Calculated properties

Task: estimate the DFT (PBE) result for ScAlO3 in R3c, rhombohedral (remark: doubtful).
Answer: conduction-band effective mass 2.72 m₀

Task: estimate the DFT (PBEsol) result for Mg4ZnCd3Te8 in R3m.
Answer: conduction-band effective mass 0.11 m₀

Task: estimate the DFT (r2SCAN) result for ordered K2Na2OI1.5Cl0.5 in Amm2, orthorhombic.
Answer: conduction-band effective mass 0.37 m₀

Q: What does DFT (LDA) give for SnPtS2Se2 in Pm, monoclinic?
A: The conduction-band effective mass is 0.42 m₀.

Q: What does PBE+D3(BJ) give for ordered MgCl1.5Br0.5 in P-6m2, hexagonal?
A: The conduction-band effective mass is 0.37 m₀.

Q: What does DFT (PBEsol) give for ordered CsPbBr0.25Cl2.75 in Pm, monoclinic?
A: The conduction-band effective mass is 0.76 m₀.

Q: What does DFT (PBE) give for ordered Cd0.375Mg0.5Zn0.125S0.625Se0.375 in Cm, monoclinic?
A: The conduction-band effective mass is 0.18 m₀.

Q: What does DFT (LDA) give for a 2D sheet of WSSe in P-3m1, trigonal (2 layers thick) (remark: doubtful)?
A: The conduction-band effective mass is 0.59 m₀.

Task: estimate the revPBE result for ordered Cs0.5Rb0.5I in R-3m, rhombohedral.
Answer: conduction-band effective mass 0.35 m₀

Task: estimate the DFT (PBEsol) result for Al3InGa2P2Sb4 in C2, monoclinic (remark: doubtful: the gap is so narrow that the bands may be inverted).
Answer: conduction-band effective mass 0.06 m₀

Task: estimate the PBE+D3(BJ) result for Hf2Sn3S5Se5 in P3m1.
Answer: conduction-band effective mass 0.47 m₀

Task: estimate the DFT (PBEsol) result for Bi2SeSI2 in Pmc21, orthorhombic.
Answer: conduction-band effective mass 0.29 m₀

Task: estimate the DFT (PBE) result for La2HfTiO7 in Imma (remark: doubtful).
Answer: conduction-band effective mass 1.63 m₀

Task: estimate the DFT (r2SCAN) result for ordered PbCd1.5Hg0.5SeTe2 in Cm, monoclinic.
Answer: conduction-band effective mass 0.27 m₀

Q: What does DFT (PBEsol) give for ordered Cd0.5Mg0.5S0.75Te0.25 in Pm, monoclinic?
A: The conduction-band effective mass is 0.18 m₀.

Task: estimate the r²SCAN+rVV10 result for a 2D sheet of β-H2NiO2 (3 layers thick).
Answer: conduction-band effective mass 0.71 m₀

Q: What does vdW-DF-cx give for a 2D sheet of TlAlBr4 in C2/m, monoclinic (2 layers thick)?
A: The conduction-band effective mass is 0.58 m₀.

Task: estimate the DFT (r2SCAN) result for a 2D sheet of beta-ZrNCl (2 layers thick).
Answer: conduction-band effective mass 0.54 m₀

Task: estimate the r²SCAN+D3(BJ) result for ordered Zn0.25Cd0.75Te0.25Se0.75 in R3m, rhombohedral.
Answer: conduction-band effective mass 0.10 m₀

Q: What does PBE+D3(BJ) give for a 2D sheet of Ta2Se5 in Pmmn, orthorhombic (2 layers thick)?
A: The conduction-band effective mass is 0.35 m₀.

Task: estimate the BLYP result for Cu6In3AlGa2O12 in P-31m, trigonal.
Answer: conduction-band effective mass 0.42 m₀

Task: estimate the DFT (PBEsol) result for Sn2GeW3O15 in Cm, monoclinic.
Answer: conduction-band effective mass 1.55 m₀

Q: What does DFT (PBEsol) give for ordered InAl0.5Ga0.5S3 in R3, rhombohedral?
A: The conduction-band effective mass is 0.11 m₀.

Task: estimate the LAK result for rhombohedral LaAlO3 in R-3c.
Answer: conduction-band effective mass 0.71 m₀